formula; space group; case; functional; remark; result; expt.
NbRh2Al; Fm-3m; -; r2SCAN+rVV10; -; volume per atom 14.8 Å³/atom; -
Mg2ScSn; P4/mmm; -; LAK; -; E_f -0.32 eV/atom; -
Li2TlBiBr6; R-3; -; DFT-LDA; -; harmonic average of the effective mass of holes over crystal directions 0.543 m_e; -
ZrV2N; P4/nmm; -; SevenNet-l3i5 (machine-learned potential); -; E_f -0.74 eV/atom; -
CaS2; I4/mcm; -; rMS-RPBEl; -; E_f -1.31 eV/atom; -
Zn6HfO8; Fm-3m; -; r2SCAN meta-GGA; without LO-TO splitting; highest phonon wavenumber at q = 0 (without LO–TO splitting) 654 cm^-1; -
Rb2LiAlCl6; Fm-3m; -; HSE06 hybrid DFT; -; volume per atom 24.5 Å³/atom; -
Pt2Se3Te; P3m1; at 2 GPa; optPBE-vdW; -; density of states within about 0.2 eV of the Fermi energy 0.323 states/eV per atom; -
Au2AgZn; Pm; -; PET-OMAD-S (machine-learned potential); -; volume per atom 16.1 Å³/atom; -
Ba6TiO8; Fm-3m; -; r2SCAN meta-GGA; doubtful; harmonic average of the effective mass of holes over crystal directions 1.071 m_e; -
SrMgAgSi2; I-4m2; -; r2SCAN meta-GGA; -; ρλ along the c-axis 23.66 10⁻¹⁶ Ω m²; -
MgLa2GeO6; R-3; -; evGW0@r2SCAN; -; calculated lowest direct bandgap 7.923 eV; -
Hf2N2O; I4/mmm; -; HSE06 hybrid DFT; -; calculated lowest direct bandgap 2.915 eV; -
MgZrPdCu; F-43m; -; HSE06 hybrid DFT; -; "density of states within about 0.2 eV of the Fermi energy 0.689 states/eV per atom; Fermi-surface average of vF 4.596 10⁵ m/s"; -
ZrGe; P63/mmc; -; DFT (PBEsol); -; bulk resistivity at room temperature 16.2 μΩ-cm; ZrGe (Pnma): resistivity = 61.8 μΩ cm (298 K)
KTlS; P3m1; -; DFT (PBEsol); -; Debye temperature from elastic constants 139.9 K; -
ordered InSe0.75S0.25; Cm; -; PET-OMAD-S+D3(BJ) (machine-learned potential); -; volume per atom 26.7 Å³/atom; -
ordered NdNiGe0.5Si0.5; P-6m2; -; DFT (PBEsol); -; "density ρ 7.418 g/cm^3; mean NN distance 2.574 angstrom"; -
Bi2GeO5; Cmc21; under biaxial strain of +3% in the (001) plane; HISS; -; calculated Eg 4.46 eV; Bi2GeO5 (orthorhombic, Cmc21): optical gap = 3.35 eV (powder, nanostructure, from absorption edge near 370 nm, nanosheet microflowers, UV-vis diffuse reflectance)
Pd3TeS3Se2; Cm; -; MACE-MPA-0 (machine-learned potential); -; E_f -0.22 eV/atom; -
HfTi2Pt4Sb4; I-42m; -; DFT (PBEsol); doubtful; εs 22.2; -
antiperovskite Sr3SnO; Pm-3m; -; HSE12; -; volume per atom 27.1 Å³/atom; -
TaRuCoZn; F-43m; -; OFR2; -; volume per atom 13.5 Å³/atom; -
LiSeO3F; C2/m; -; r2SCAN meta-GGA; -; calculated lowest direct bandgap 4.524 eV; -